{"compound": "HfTaMo2 intermetallic", "space_group": "Fm-3m", "method": "PBEsol", "lowest optical phonon at the zone centre (negative if imaginary) [cm⁻¹]": 155.3, "electron-phonon coupling constant λ": 0.662, "electrons' mean free path at 300 K [nm]": 5.353}
{"compound": "Bi2In2SO5", "space_group": "P1", "method": "r2SCAN", "hole mass (harmonic mean over directions) [m_e]": 1.129, "highest zone-centre vibration of the computed cell [cm⁻¹]": 561.8, "energy of mixing from BiInO3 and BiInS3 in the R-3 structure [meV/atom]": 50.62}
{"compound": "B2NP", "space_group": "R3m", "method": "GFN1-xTB (tight binding)", "elastic constant C13 [GPa]": 93.99, "elastic constant C33 [GPa]": 579.8, "elastic constant C44 [GPa]": 161.2, "Poisson's ratio (Hill average)": 0.184, "Vickers hardness (empirical estimate) [GPa]": 25.79, "longitudinal speed of sound in a polycrystal [km/s]": 11.97}
{"compound": "InGa6P7", "space_group": "R3m", "system": "at 4 GPa", "method": "HSE06", "calculated band gap [eV]": 1.84}